CaNbVO6 (space group Cm)
functional: PET-MAD-S 1.6+D3(BJ) (machine-learned potential)
remark: doubtful: the cell and its end members may not have kept one structure
CaV2O6–CaNb2O6 mixing energy (C2/m endmembers as reference): 10.50 meV/atom